{"formula": "Si(001)-(2×1):H surface", "case": "band of the twist of GeH2 bonded to two Si (mixed with the wag of GeH2 bonded to two Si; one mode per cell) at the reacting site before the step H* + H* → H2(g) (with one atom from each of two neighbouring top atoms that aren't dimerised (SiH-H and GeH-H); each site atom also has an outer H), 2.4 nm² cell", "xc": "rev-vdW-DF2", "remark": "not checked against measurements", "infrared band strength per cell for out-of-plane polarisation [km/mol]": 0.0}
{"formula": "a-SiO2 surface at a coverage of 4.1 OH/nm²", "case": "band of the Si-O stretch of OH bonded to Si (mixed with the bend of OH bonded to Si; motion of the slab's own bonds; the higher in wavenumber of 2 such; one mode per cell) at the reacting site after the step O-H* + HfCl4 → O-HfCl3* + HCl, 1.5 nm² cell", "xc": "rev-vdW-DF2", "remark": "not checked against measurements; one small patch, and a learned potential made the glass; the product may have lower forms", "infrared band strength per cell for out-of-plane polarisation [km/mol]": 50}